Relaxed structures from a DFT study of these cases:
- W on Ga's site with added H near the interface of amorphous SiO2 on amorphous InGaZnO4
- W on Ga's site near the interface of amorphous SiO2 on amorphous InGaZnO4

They can include metastable forms and reference structures, such as a clean host or a free molecule. Learned potentials proposed many of the starting structures, and made any amorphous part.

A periodic cell (Ga19HIn20O150Si35WZn20), relaxed in r2SCAN:
246
Lattice="11 0 0 0 11 0 0 0 26.3236" pbc="T T T"
O 7.652 10.017 0.138
Si 9.345 10.102 0.102
O 4.727 10.314 0.06
O 9.813 0.567 0.445
O 6.737 1.925 0.383
Zn 0.505 5.798 0.532
O 1.557 7.498 0.483
Zn 8.852 2.143 0.584
O 4.637 3.779 0.567
Ga 6.275 0.186 0.67
O 2.13 2.52 0.689
O 2.065 10.441 0.767
In 5.415 5.834 0.945
O 9.619 6.018 1.027
O 6.715 7.463 1.126
O 10.003 9.045 1.165
Zn 2.994 3.914 1.929
Ga 0.887 8.756 1.864
In 8.687 7.55 1.951
In 1.852 1.033 2.144
O 9.055 3.306 2.102
O 1.091 4.782 2.161
O 6.016 10.847 2.428
Zn 4.557 9.447 2.577
O 4.256 5.467 2.654
Ga 10.687 3.686 2.811
O 2.639 8.503 2.787
O 5.971 2.936 3.099
O 10.916 7.54 3.098
O 0.678 10.303 3.107
O 0.463 2.103 3.311
O 3.465 10.974 3.279
O 3.124 2.577 3.38
Zn 7.83 2.601 3.38
Ga 5.542 4.597 3.742
Zn 3.614 7.054 3.696
O 8.146 8.604 3.662
Zn 7.398 10.355 3.737
O 6.999 5.735 3.828
Zn 0.794 5.972 3.841
In 4.988 1.289 3.923
O 8.535 0.914 4.089
O 5.075 8.308 4.143
Ga 2.205 9.887 4.103
O 10.351 4.62 4.445
In 10.6 0.657 4.569
Zn 6.787 7.502 4.776
In 9.939 8.252 4.821
O 2.377 6.208 4.933
Ga 2.456 2.255 5.079
O 6.178 10.985 5.173
In 8.396 5.051 5.3
O 1.678 0.596 5.36
O 4.751 4.668 5.408
O 7.291 3.266 5.484
O 2.514 9.057 5.67
O 4.151 1.936 5.833
Zn 5.015 9.448 5.795
O 10.316 9.982 5.801
O 8.549 7.046 5.884
In 7.902 1.283 6.172
O 10.086 1.926 6.214
O 1.81 3.604 6.238
Ga 3.112 4.993 6.216
O 0.162 7.074 6.157
Zn 10.806 3.737 6.257
Ga 1.893 7.55 6.5
Ga 5.64 3.561 6.644
O 6.106 8.023 6.786
In 1.903 10.541 7.216
O 9.388 4.847 7.28
O 6.114 1.861 7.39
O 3.109 6.428 7.416
O 4.16 10.215 7.389
Ga 4.45 1.047 7.54
Ga 9.931 6.708 7.516
O 6.493 4.963 7.65
O 7.874 10.671 7.626
Zn 9.834 10.005 7.679
O 3.982 3.937 7.846
Ga 7.407 8.819 7.823
Zn 5.235 6.595 7.876
O 2.708 1.316 8.249
Zn 10.383 1.746 8.232
O 1.617 8.638 8.192
O 8.514 2.273 8.311
O 9.133 8.237 8.285
Ga 2.358 3.123 8.413
O 0.249 0.03 8.476
Ga 7.923 4.054 8.478
O 0.526 3.314 8.751
O 0.248 6.222 8.853
Ga 6.964 1.17 9.005
In 2.192 6.986 9.433
In 4.691 9.595 9.428
O 5.089 0.675 9.475
O 4.376 7.546 9.452
O 6.727 8.948 9.536
O 6.584 3.054 9.729
Zn 4.918 4.042 9.732
Ga 10.706 4.696 9.696
Zn 0.886 9.615 9.927
O 8.841 4.758 9.977
O 3.122 3.17 10.212
O 7.839 0.533 10.494
O 2.903 10.094 10.568
In 3.144 1.14 10.7
O 6.105 5.52 10.693
O 3.208 5.763 10.816
In 8.277 9.487 10.806
O 10.285 10.136 10.918
Ga 4.773 6.659 11.13
O 1.302 8.028 11.149
In 7.824 2.538 11.281
Ga 7.83 5.654 11.331
O 0.371 4.914 11.42
O 9.833 2.351 11.51
Zn 2.262 4.272 11.568
O 8.742 7.219 11.707
Ga 10.644 0.728 11.784
O 1.353 1.391 11.935
O 5.623 8.085 11.977
In 0.112 6.87 12.425
O 7.908 4.248 12.615
In 2.666 8.924 12.643
O 6.556 1.638 12.671
O 3.807 1.774 12.654
Zn 10.255 3.833 12.699
O 7.328 9.705 12.902
O 4.432 5.963 13.315
O 9.951 0.064 13.441
Zn 7.98 0.383 13.532
Si 5.157 1.456 13.457
O 2.402 4.211 13.523
Zn 8.428 8.069 13.456
W 5.449 9.016 13.532
O 1.98 6.857 13.575
O 10.289 8.402 13.701
O 5.087 10.808 13.662
O 10.144 5.521 13.767
O 1.366 10.096 13.81
In 1.961 2.084 13.851
H 5.176 5.752 13.927
Si 2.948 5.659 14.056
O 10.921 2.724 14.226
Si 10.826 9.866 14.175
In 6.959 3.526 14.418
O 6.748 7.761 14.462
O 8.325 1.942 14.603
O 5.295 2.356 14.764
O 4.375 8.696 15.062
O 6.322 5.298 15.173
Si 9.716 2.48 15.259
Si 9.806 5.453 15.33
O 3.328 5.666 15.637
Si 7.028 6.647 15.647
O 9.15 3.983 15.696
O 8.654 6.545 15.691
O 10.397 9.976 15.747
O 2.305 1.941 15.819
O 0.136 5.63 16.201
Si 4.248 9.625 16.407
O 5.568 10.563 16.375
O 10.094 1.5 16.469
O 2.903 10.481 16.522
O 8.073 10.824 16.732
Si 9.685 10.953 16.805
Si 2.595 1.001 17.062
O 4.531 3.777 17.067
Si 3.596 5.087 17.122
O 6.532 7.22 17.055
Si 6.646 0.198 17.397
O 6.423 1.809 17.477
O 4.339 8.621 17.64
Si 0.631 5.451 17.722
O 2.124 4.824 17.764
O 3.89 1.429 17.961
Si 5.045 2.546 17.97
O 1.396 1.002 18.143
O 4.406 6.1 18.112
Si 5.315 7.427 18.103
O 0.616 6.952 18.339
O 10.191 10.618 18.294
O 10.61 4.48 18.519
O 6.491 10.523 18.856
Si 0.136 0.685 19.078
O 10.193 1.98 19.33
O 5.377 3.106 19.451
O 5.989 7.962 19.487
O 2.628 8.02 19.716
Si 10.402 3.502 19.796
Si 1.147 7.371 19.797
Si 5.963 9.525 20.014
O 3.173 4.146 20.43
O 4.419 9.82 20.42
O 0.621 0.072 20.478
O 0.194 8.457 20.518
O 0.729 3.479 20.709
Si 4.731 3.863 20.709
O 9.132 4.021 20.669
O 1.229 6.02 20.666
O 5.407 5.318 20.953
Si 3.378 8.725 20.974
Si 1.797 4.59 21.131
O 6.824 9.764 21.341
Si 0.713 9.744 21.379
O 4.081 7.545 21.831
O 2.245 9.476 21.843
O 4.908 2.964 22.035
Si 5.109 6.35 22.166
Si 8.822 3.966 22.258
O 7.492 3.1 22.53
O 6.531 6.995 22.511
O 1.987 4.701 22.715
O 10.84 9.931 22.697
O 8.959 8.097 22.839
O 6.096 0.845 22.879
O 8.619 5.452 22.911
Si 6.791 10.387 22.851
Si 6.088 2.442 23.01
O 10.145 3.394 22.983
Si 7.955 6.901 23.231
O 8.359 10.655 23.195
O 4.465 5.49 23.404
Si 9.482 9.526 23.431
Si 2.981 5.035 23.929
O 6.09 9.399 23.89
O 5.747 2.891 24.523
Si 10.568 3.43 24.552
O 2.416 6.335 24.723
O 0.738 2.339 24.769
O 2.991 3.668 24.795
O 7.716 6.926 24.841
O 2.839 9.084 25.043
O 9.78 9.445 25.004
O 2.982 0.913 25.089
O 10.916 4.918 25.141
O 9.135 3.165 25.307
Si 2.236 2.352 25.403
In 8.735 5.248 25.708
Si 2.778 7.585 25.699
In 6.257 8.436 25.65
Si 3.138 10.473 25.871
Si 5.938 3.238 26.092
O 4.332 7.315 26.191
O 6.866 4.579 26.289

A periodic cell (Ga19HIn20O150Si35WZn20, charge +4), relaxed in r2SCAN:
246
Lattice="11 0 0 0 11 0 0 0 26.3236" pbc="T T T"
O 6.94 4.596 0.031
Si 9.413 10.127 0.117
O 4.796 10.334 0.066
O 7.718 10.021 0.189
Zn 8.985 2.154 0.438
O 9.906 0.568 0.534
O 6.831 1.943 0.512
Zn 0.512 5.851 0.489
O 1.593 7.539 0.486
O 4.716 3.767 0.619
Ga 6.346 0.189 0.707
O 2.166 2.541 0.695
O 2.148 10.436 0.786
In 5.424 5.849 0.894
O 9.612 6.072 0.962
O 6.613 7.555 1.154
O 10.061 9.055 1.179
In 8.62 7.614 1.777
Ga 0.959 8.78 1.826
Zn 3.067 3.9 1.913
O 9.205 3.314 1.991
In 1.94 1.035 2.128
O 1.169 4.806 2.122
O 6.064 10.823 2.473
Zn 4.624 9.428 2.605
O 4.338 5.47 2.674
Ga 10.8 3.683 2.752
O 2.774 8.502 2.797
Zn 7.89 2.531 3.062
O 0.087 7.548 3.082
O 0.758 10.307 3.099
O 6.059 2.896 3.211
O 0.589 2.13 3.348
O 3.517 10.978 3.333
O 3.221 2.591 3.418
O 8.175 8.549 3.586
Zn 3.701 7.042 3.713
Zn 7.505 10.336 3.735
Ga 5.582 4.569 3.757
O 7.052 5.685 3.827
Zn 0.929 5.967 3.77
O 8.547 0.982 4.016
In 5.055 1.248 3.97
Ga 2.265 9.859 4.099
O 5.156 8.29 4.248
O 10.443 4.608 4.402
In 10.62 0.664 4.475
Zn 6.867 7.458 4.721
In 9.977 8.182 4.7
O 2.458 6.176 4.963
Ga 2.489 2.191 5.071
In 8.495 5.005 5.209
O 6.302 10.962 5.227
O 1.644 0.572 5.419
O 4.815 4.614 5.446
O 9.976 10.009 5.562
O 7.36 3.325 5.655
O 2.501 9.052 5.684
O 4.151 1.806 5.871
O 8.598 6.998 5.856
Zn 5.172 9.4 5.875
In 7.917 1.307 6.122
O 0.204 7.099 6.091
O 10.108 1.894 6.178
Zn 10.886 3.683 6.152
Ga 3.189 4.97 6.25
O 1.888 3.555 6.286
Ga 1.946 7.501 6.461
Ga 5.745 3.585 6.697
O 6.196 8.004 6.981
O 9.493 4.795 7.221
In 1.973 10.506 7.249
O 6.168 1.871 7.425
O 3.17 6.428 7.447
Ga 9.994 6.664 7.421
O 4.21 10.125 7.433
Zn 9.757 10.168 7.409
Ga 4.548 0.968 7.542
O 7.844 10.668 7.74
O 6.515 4.929 7.829
O 4.033 3.92 7.881
Ga 7.538 8.784 7.952
Zn 5.331 6.571 8.066
Zn 10.49 1.751 8.188
O 9.338 8.266 8.249
O 1.593 8.605 8.153
O 2.789 1.248 8.346
O 8.617 2.191 8.336
Ga 2.438 3.074 8.386
Ga 8.051 3.984 8.44
O 0.205 10.957 8.362
O 0.635 3.27 8.806
O 0.371 6.216 8.773
Ga 7.068 1.124 9.04
O 5.199 0.593 9.428
In 2.292 7.047 9.426
Zn 0.096 9.098 9.446
In 4.827 9.456 9.427
Ga 10.797 4.721 9.627
Zn 5.124 3.966 9.661
O 4.391 7.401 9.665
O 6.803 8.798 9.65
O 6.783 3.023 9.765
O 8.93 4.939 9.821
O 3.291 3.139 10.244
In 3.306 1.073 10.602
O 7.657 0.451 10.733
O 6.004 5.527 10.699
O 3.392 10.03 10.816
O 10.086 10.03 10.817
O 1.096 8.125 10.925
Ga 7.798 5.695 11.109
In 8.143 9.422 11.078
O 9.879 2.335 11.304
O 2.86 5.985 11.27
In 7.838 2.417 11.429
O 0.471 4.834 11.372
Ga 4.635 6.405 11.547
Ga 10.468 0.644 11.601
Zn 2.339 4.115 11.566
O 1.316 0.774 11.722
O 8.321 7.335 11.717
In 1.938 9.635 12.194
O 8.166 4.393 12.433
In 0.919 6.686 12.443
O 5.167 8.191 12.375
O 6.062 2.405 12.502
Zn 10.226 3.893 12.545
O 3.619 1.192 12.803
O 4.822 5.123 13.154
O 2.426 7.825 13.332
O 7.51 9.485 13.28
O 9.786 0.072 13.371
Si 5.031 1.589 13.441
Zn 9.025 7.555 13.441
O 2.493 3.741 13.462
O 10.653 8.516 13.54
O 10.415 5.758 13.653
O 5.81 0.168 13.821
W 5.743 9.074 13.776
In 1.752 1.656 13.917
In 6.733 3.952 13.911
O 10.848 2.687 13.989
Zn 7.891 0.322 14.113
O 1.275 10.496 14.052
Si 3.851 4.282 14.184
Si 10.731 9.99 14.195
O 8.162 2.241 14.311
H 2.382 7.981 14.282
O 4.779 2.87 14.523
O 6.381 7.729 14.806
O 4.201 9.303 14.789
Si 9.603 2.615 15.03
Si 9.979 5.588 15.212
O 8.723 6.72 15.314
O 9.329 4.147 15.52
O 6.594 5.148 15.504
O 3.567 5.191 15.491
O 10.2 9.975 15.723
O 2.389 1.824 15.846
Si 7.131 6.59 15.799
O 9.946 1.571 16.201
O 0.195 5.881 16.174
Si 4.159 9.733 16.415
O 5.435 10.706 16.433
O 7.932 10.96 16.44
Si 9.555 0.077 16.712
O 2.784 10.409 16.824
Si 3.666 4.983 17.117
Si 2.53 1.004 17.212
O 4.51 3.64 17.239
O 4.519 8.421 17.222
O 6.849 7.121 17.268
Si 6.611 0.229 17.402
O 6.383 1.8 17.616
O 2.146 4.927 17.67
Si 0.675 5.598 17.705
O 4.512 6.057 17.99
O 1.222 1.121 18.138
Si 5.429 7.373 18.059
O 3.813 1.382 18.157
Si 5.009 2.471 18.2
O 9.953 10.842 18.231
O 0.719 7.083 18.322
O 10.601 4.653 18.458
O 6.676 10.403 18.767
Si 10.947 0.843 19.077
O 10.061 2.18 19.277
O 5.904 7.989 19.471
O 5.412 3.046 19.642
O 2.734 8.156 19.653
Si 10.346 3.694 19.756
Si 1.269 7.474 19.782
Si 6.034 9.546 19.995
O 4.507 9.969 20.326
O 3.162 4.067 20.439
O 0.386 0.169 20.456
O 0.282 8.529 20.496
O 0.685 3.612 20.636
O 1.402 6.112 20.627
O 9.122 4.248 20.674
Si 4.717 3.903 20.815
O 5.294 5.417 20.939
Si 3.439 8.906 20.918
Si 1.815 4.635 21.111
O 6.886 9.78 21.32
Si 0.712 9.857 21.338
O 2.291 9.729 21.699
O 4.121 7.746 21.832
Si 5.077 6.478 22.149
O 4.915 3.105 22.199
Si 8.844 4.065 22.264
O 7.532 3.168 22.517
O 6.546 7.032 22.48
O 1.985 4.715 22.705
O 10.904 9.934 22.709
O 6.154 0.905 22.805
Si 6.848 10.446 22.822
O 10.202 3.482 22.923
O 8.974 8.134 22.881
Si 6.152 2.491 23.04
O 8.616 5.494 23.059
O 8.413 10.703 23.184
Si 7.934 6.972 23.263
O 4.429 5.635 23.4
Si 9.531 9.568 23.434
Si 2.973 5.092 23.914
O 6.128 9.479 23.872
Si 10.623 3.473 24.49
O 5.881 2.847 24.6
O 0.79 2.387 24.75
O 2.365 6.374 24.716
O 3.037 3.739 24.819
O 7.656 7.001 24.876
O 2.89 9.122 25.033
O 9.835 9.507 25.012
O 3.037 0.955 25.116
O 10.941 4.947 25.134
O 9.164 3.188 25.205
Si 2.285 2.4 25.395
In 8.761 5.28 25.603
In 6.205 8.499 25.619
Si 2.788 7.615 25.667
Si 3.201 10.502 25.863
O 4.337 7.311 26.15
Si 6.034 3.237 26.152

A periodic cell (Ga19HIn20O150Si35WZn20, charge +3, net moment 1 μB), relaxed in r2SCAN:
246
Lattice="11 0 0 0 11 0 0 0 26.3236" pbc="T T T"
O 6.908 4.581 0.022
Si 9.38 10.136 0.088
O 4.771 10.324 0.082
O 7.686 10.002 0.18
O 9.838 0.599 0.445
O 6.763 1.933 0.447
Zn 8.902 2.183 0.515
Zn 0.492 5.858 0.484
O 1.594 7.534 0.49
O 4.666 3.788 0.584
Ga 6.329 0.183 0.709
O 2.163 2.529 0.697
O 2.122 10.425 0.805
In 5.416 5.845 0.895
O 9.59 6.116 0.923
O 6.584 7.567 1.171
O 10.063 9.103 1.171
In 8.611 7.659 1.746
Ga 0.989 8.813 1.825
Zn 3.058 3.906 1.915
O 9.154 3.372 2.027
O 1.159 4.816 2.105
In 1.972 1.047 2.16
O 6.109 10.819 2.486
Zn 4.678 9.417 2.646
Ga 10.783 3.703 2.748
O 4.353 5.478 2.682
O 2.825 8.516 2.811
O 0.112 7.57 3.062
O 0.798 10.311 3.136
Zn 7.904 2.631 3.22
O 6.041 2.924 3.15
O 0.538 2.121 3.266
O 3.571 10.983 3.337
O 3.204 2.583 3.407
O 8.202 8.581 3.564
Zn 3.734 7.049 3.735
Ga 5.605 4.588 3.769
O 7.094 5.683 3.826
Zn 0.953 5.982 3.755
Zn 7.573 10.382 3.762
O 8.589 1.028 4.048
In 5.115 1.252 3.955
Ga 2.317 9.876 4.122
O 5.204 8.285 4.302
O 10.464 4.635 4.403
In 10.674 0.707 4.504
Zn 6.922 7.461 4.678
In 10.001 8.218 4.677
O 2.471 6.202 4.948
Ga 2.586 2.227 5.119
In 8.527 5.03 5.259
O 6.364 10.979 5.26
O 1.713 0.617 5.431
O 7.38 3.323 5.538
O 4.851 4.681 5.462
O 9.943 10.051 5.537
O 2.55 9.096 5.718
O 4.291 1.887 5.84
O 8.609 7.037 5.85
Zn 5.274 9.386 5.926
O 0.203 7.161 6.083
In 7.972 1.345 6.161
O 10.156 1.944 6.198
O 1.935 3.592 6.248
Zn 10.954 3.739 6.162
Ga 3.213 5.007 6.283
Ga 1.948 7.537 6.438
Ga 5.793 3.625 6.682
O 6.29 8.087 7.15
O 9.541 4.83 7.245
In 2.086 10.575 7.307
O 3.043 6.429 7.448
Ga 10.002 6.707 7.42
O 4.316 10.197 7.426
Zn 9.879 10.253 7.384
Ga 4.695 1.027 7.517
O 6.283 1.969 7.472
O 6.645 4.929 7.802
O 7.974 10.773 7.819
O 4.096 3.963 7.904
Ga 7.627 8.923 8.062
Zn 10.608 1.841 8.2
O 1.614 8.67 8.166
O 2.975 1.3 8.286
Zn 5.684 6.608 8.34
O 9.416 8.352 8.252
O 0.289 0.043 8.365
O 8.729 2.258 8.393
Ga 2.554 3.069 8.526
Ga 8.095 3.999 8.578
O 0.735 3.363 8.847
O 0.293 6.338 8.82
Ga 7.301 1.192 9.176
O 5.488 0.57 9.437
In 2.304 7.056 9.373
Zn 0.085 9.023 9.395
In 4.895 9.528 9.415
O 4.422 7.553 9.594
Zn 5.173 4.027 9.661
Ga 10.818 4.797 9.662
O 6.916 8.901 9.77
O 6.846 3.048 9.886
O 8.953 4.976 9.92
O 3.392 3.105 10.306
O 6.062 5.716 10.478
O 3.386 10.27 10.709
In 3.988 1.225 10.836
O 3.077 5.747 10.772
O 8.018 0.518 10.894
O 10.323 10.059 10.893
O 1.22 8.132 10.992
Ga 7.784 5.7 11.204
In 8.318 9.396 11.197
O 9.696 2.546 11.415
O 0.499 4.949 11.383
Ga 4.622 6.503 11.354
Zn 2.338 4.162 11.542
Ga 10.22 0.807 11.656
O 8.548 7.281 11.716
In 7.644 2.485 11.79
In 1.64 10.053 11.766
O 1.07 1.083 11.908
O 5.602 2.004 12.13
O 5.007 8.196 12.288
In 0.545 6.832 12.516
Zn 10.398 3.89 12.596
O 7.564 4.476 12.594
O 3.495 1.003 13.059
O 4.579 5.471 13.086
O 7.511 9.247 13.294
O 9.797 10.915 13.375
Si 4.995 1.398 13.529
O 2.449 3.925 13.47
O 10.129 5.589 13.631
O 2.257 6.636 13.561
Zn 8.684 7.604 13.619
O 10.48 8.335 13.627
W 5.61 9.017 13.706
O 5.805 10.961 13.758
In 1.733 1.828 13.911
O 1.348 10.139 13.889
O 8.135 2.017 14.014
In 6.043 4.194 14.016
Si 3.131 5.362 13.955
Zn 7.88 0.099 14.11
O 10.785 2.678 14.085
Si 10.772 9.835 14.173
H 2.912 9.47 14.453
O 5.222 2.459 14.675
O 3.791 9.174 14.828
Si 9.407 2.517 14.934
O 6.193 7.706 14.915
Si 9.719 5.434 15.195
O 8.557 6.649 15.384
O 9.023 4.006 15.471
O 3.543 5.417 15.514
O 6.411 5.161 15.71
O 10.267 9.951 15.718
O 2.231 1.709 15.853
Si 6.955 6.615 15.888
O 10.976 5.675 16.137
O 9.689 1.505 16.156
O 5.303 10.481 16.348
O 7.828 10.755 16.377
Si 3.966 9.581 16.471
Si 9.453 10.988 16.661
O 2.637 10.323 16.916
O 4.371 3.573 17.104
Si 3.592 4.964 17.073
Si 2.395 0.936 17.229
Si 6.474 0.074 17.304
O 4.338 8.3 17.308
O 6.753 7.157 17.376
O 6.241 1.649 17.499
O 2.053 4.856 17.585
Si 0.562 5.485 17.638
O 3.7 1.336 18.127
Si 4.906 2.416 18.067
O 4.448 5.934 18.068
Si 5.309 7.291 18.133
O 1.092 1.089 18.157
O 0.619 6.982 18.247
O 9.817 10.793 18.196
O 10.541 4.546 18.47
O 6.523 10.298 18.706
Si 10.807 0.772 19.067
O 9.933 2.105 19.326
O 5.332 3.035 19.497
O 5.756 7.923 19.552
O 2.629 8.061 19.622
Si 1.162 7.373 19.713
Si 10.28 3.614 19.775
Si 5.905 9.503 19.985
O 4.375 9.917 20.32
O 0.249 0.059 20.425
O 3.096 4.006 20.413
O 0.173 8.423 20.439
O 1.292 6.013 20.561
O 0.626 3.505 20.651
Si 4.667 3.849 20.718
O 9.085 4.219 20.702
O 5.233 5.364 20.888
Si 3.328 8.817 20.885
Si 1.746 4.561 21.085
Si 0.597 9.746 21.291
O 6.775 9.793 21.29
O 2.171 9.625 21.664
O 4.019 7.668 21.81
O 4.903 3.035 22.09
Si 5.004 6.414 22.104
Si 8.801 4.021 22.285
O 6.469 6.974 22.448
O 7.504 3.101 22.517
O 1.922 4.701 22.678
O 10.817 9.832 22.677
Si 6.77 10.412 22.81
O 6.084 0.872 22.86
O 8.88 8.077 22.871
Si 6.097 2.467 23.015
O 10.158 3.453 22.955
O 8.539 5.444 23.087
O 8.342 10.65 23.156
Si 7.839 6.921 23.259
O 4.377 5.565 23.359
Si 9.447 9.507 23.417
O 6.066 9.419 23.847
Si 2.915 5.063 23.887
Si 10.581 3.444 24.523
O 5.798 2.895 24.553
O 2.34 6.359 24.7
O 0.744 2.351 24.776
O 2.976 3.709 24.789
O 7.564 6.967 24.871
O 2.87 9.11 25.039
O 9.767 9.462 24.993
O 3.002 0.931 25.123
O 10.919 4.924 25.143
O 9.127 3.18 25.245
Si 2.247 2.377 25.4
In 8.727 5.272 25.599
In 6.16 8.493 25.623
Si 2.772 7.594 25.657
Si 3.175 10.485 25.878
Si 5.976 3.242 26.115
O 4.322 7.285 26.126

A periodic cell (Ga19HIn20O150Si35WZn20, charge +2, net moment 2 μB), relaxed in r2SCAN:
246
Lattice="11 0 0 0 11 0 0 0 26.3236" pbc="T T T"
Si 9.299 10.097 0.102
O 4.711 10.29 0.094
O 7.604 9.989 0.174
O 6.701 1.911 0.435
O 9.759 0.557 0.474
Zn 0.447 5.801 0.541
O 1.528 7.493 0.511
Zn 8.826 2.148 0.584
O 4.616 3.772 0.592
Ga 6.253 0.171 0.72
O 2.123 2.52 0.72
O 2.053 10.421 0.818
In 5.381 5.82 0.92
O 9.546 6.039 0.991
O 6.616 7.492 1.156
O 9.98 9.045 1.166
In 8.609 7.576 1.886
Ga 0.885 8.759 1.865
Zn 3 3.89 1.951
O 9.058 3.292 2.121
In 1.871 1.029 2.174
O 1.081 4.779 2.175
O 6.018 10.823 2.489
Zn 4.577 9.417 2.64
O 4.283 5.453 2.686
Ga 10.687 3.675 2.821
O 2.675 8.483 2.821
O 10.944 7.535 3.101
O 5.975 2.902 3.169
O 0.682 10.273 3.158
O 0.467 2.09 3.333
O 3.478 10.954 3.332
O 3.147 2.539 3.405
Zn 7.833 2.58 3.375
Zn 3.645 7.03 3.727
O 8.127 8.566 3.654
Ga 5.543 4.57 3.785
Zn 0.825 5.966 3.829
Zn 7.429 10.341 3.784
O 6.998 5.705 3.901
In 5.004 1.253 3.994
O 8.518 0.929 4.127
Ga 2.221 9.857 4.125
O 5.095 8.289 4.239
O 10.32 4.645 4.428
In 10.589 0.65 4.58
Zn 6.81 7.479 4.819
In 9.934 8.238 4.783
O 2.382 6.221 4.97
Ga 2.463 2.214 5.101
O 6.226 10.959 5.258
O 1.644 0.569 5.414
O 4.755 4.625 5.444
In 8.383 5.013 5.354
O 7.286 3.243 5.576
O 2.575 9.081 5.714
O 10.022 10.013 5.756
O 4.129 1.82 5.902
O 8.588 7.015 5.907
Zn 5.058 9.422 5.889
O 1.766 3.624 6.074
In 7.91 1.267 6.236
O 10.087 1.931 6.22
Zn 10.829 3.729 6.175
Ga 3.098 4.944 6.248
O 0.186 7.202 6.181
Ga 1.949 7.545 6.489
Ga 5.632 3.577 6.748
O 6.156 8.013 6.9
O 9.468 4.82 7.284
In 2.016 10.555 7.258
O 3.152 6.442 7.422
O 6.133 1.886 7.511
Ga 9.953 6.714 7.494
O 4.232 10.183 7.512
Ga 4.518 1.017 7.641
O 6.546 4.966 7.687
Zn 9.871 9.998 7.67
O 3.904 3.942 7.768
O 7.854 10.685 7.808
Zn 5.271 6.53 7.953
Ga 7.422 8.815 7.957
Zn 10.487 1.787 8.202
O 1.703 8.664 8.24
O 9.171 8.244 8.322
O 0.297 0.035 8.406
O 2.799 1.286 8.421
O 8.586 2.229 8.353
Ga 7.955 4.012 8.522
Ga 2.535 3.105 8.633
O 0.693 3.299 8.826
O 0.318 6.233 8.797
Ga 7.061 1.143 9.117
In 2.26 6.962 9.408
O 4.449 7.508 9.522
O 5.178 0.621 9.604
Ga 10.756 4.706 9.618
In 4.759 9.554 9.581
O 6.805 8.863 9.713
O 6.762 3.08 9.809
O 8.904 4.891 9.889
Zn 0.97 9.598 9.902
O 3.359 3.109 10.407
Zn 5.189 3.815 10.619
O 7.777 0.485 10.743
O 2.945 10.044 10.734
In 3.217 1.069 10.843
O 3.183 5.735 10.833
In 8.453 9.418 10.842
O 10.383 10.189 10.836
O 6.139 5.608 10.984
O 1.359 8.02 11.129
O 9.867 2.393 11.336
Ga 7.954 5.667 11.317
Ga 4.695 6.686 11.275
O 0.403 4.914 11.353
In 7.836 2.453 11.486
Zn 2.24 4.228 11.583
Ga 10.684 0.799 11.689
O 8.899 7.195 11.735
O 1.365 1.517 11.866
O 4.707 8.414 12.168
O 5.863 2.608 12.321
In 0.165 6.843 12.342
Zn 10.274 3.853 12.601
O 8.112 4.297 12.592
In 2.577 8.891 12.739
O 7.735 9.425 12.865
O 3.688 1.228 12.972
O 4.428 5.885 13.253
O 10.037 0.117 13.36
O 6.016 0.162 13.389
Si 5.177 1.604 13.438
O 2.415 4.141 13.515
O 2.034 6.846 13.52
W 5.792 9.228 13.504
Zn 8.081 0.196 13.57
Zn 8.662 7.857 13.628
O 10.243 5.551 13.722
O 10.503 8.435 13.651
O 1.421 10.259 13.818
In 1.884 1.955 13.908
H 5.189 5.805 13.895
Si 2.953 5.602 14.024
O 10.878 2.751 14.141
Si 10.88 9.932 14.142
O 8.269 2.004 14.178
In 6.893 3.675 14.289
O 3.984 9.24 14.498
O 6.712 8.003 14.673
O 5.38 2.389 14.804
Si 9.584 2.494 15.049
O 6.288 5.471 14.975
Si 9.777 5.432 15.24
O 8.984 3.997 15.489
O 8.644 6.613 15.468
O 3.292 5.639 15.601
Si 7.005 6.722 15.653
O 10.314 10.032 15.67
O 2.191 1.913 15.872
Si 4.065 9.675 16.09
O 0.023 5.541 16.207
O 5.396 10.615 16.177
O 9.842 1.544 16.304
O 7.909 10.809 16.499
O 2.763 10.44 16.623
Si 9.516 10.992 16.696
O 4.461 3.761 17.047
O 4.373 8.394 17.004
Si 2.471 0.977 17.129
Si 3.502 5.05 17.1
Si 6.489 0.19 17.229
O 6.602 6.991 17.163
O 6.308 1.79 17.406
O 2.028 4.751 17.713
Si 0.547 5.403 17.726
Si 5.215 7.389 17.941
O 3.775 1.432 17.996
Si 4.956 2.528 17.964
O 4.272 6.095 18.076
O 1.231 0.99 18.159
O 9.961 10.698 18.202
O 0.579 6.921 18.285
O 10.499 4.487 18.541
O 6.382 10.491 18.678
Si 10.938 0.688 19.059
O 10.039 2.006 19.33
O 5.729 8.043 19.327
O 5.334 3.083 19.435
O 2.582 8.068 19.608
Si 1.135 7.347 19.735
Si 10.289 3.516 19.823
Si 5.824 9.582 19.895
O 4.295 9.927 20.311
O 0.369 0.009 20.44
O 3.095 3.99 20.436
O 0.142 8.379 20.482
O 1.3 5.992 20.584
O 0.628 3.477 20.71
Si 4.673 3.83 20.696
O 9.054 4.064 20.729
O 5.253 5.334 20.883
Si 3.307 8.783 20.881
Si 1.749 4.541 21.113
O 6.688 9.776 21.233
Si 0.603 9.694 21.334
O 4.048 7.628 21.749
O 2.16 9.51 21.748
O 4.913 2.984 22.046
Si 5.012 6.379 22.095
Si 8.777 3.94 22.32
O 6.475 6.94 22.434
O 7.488 3.021 22.582
O 1.911 4.691 22.703
O 10.786 9.829 22.694
Si 6.712 10.35 22.773
O 6.024 0.81 22.879
O 8.887 8.028 22.861
Si 6.056 2.406 23.026
O 10.13 3.394 23.009
O 8.523 5.391 23.06
O 8.29 10.594 23.088
Si 7.843 6.872 23.247
O 4.367 5.544 23.353
Si 9.405 9.478 23.407
O 6.046 9.344 23.827
Si 2.909 5.045 23.908
O 5.715 2.854 24.549
Si 10.548 3.418 24.577
O 2.342 6.334 24.729
O 0.715 2.329 24.815
O 2.954 3.685 24.801
O 7.565 6.926 24.855
O 9.683 9.454 24.99
O 2.967 0.913 25.143
O 2.804 9.085 25.073
O 10.887 4.909 25.17
O 9.105 3.159 25.319
Si 2.22 2.361 25.427
In 8.688 5.253 25.644
In 6.167 8.456 25.635
Si 2.73 7.573 25.701
Si 3.116 10.464 25.903
Si 5.915 3.218 26.109
O 4.284 7.289 26.184
O 6.847 4.557 26.313
